First-principles data

Crystal & Space group & Case & Functional & Volume [Å³/atom] \\
\hline
WMo$_2$CrN$_4$ & P3m1 & biaxial ε$_∥$ = -0.5%, (0001) plane & MACE-MPA-0 (machine-learned potential) & 9.6 \\
GaAlB$_2$As$_4$ & Pmm2 & - & rVV10 & 22.8 \\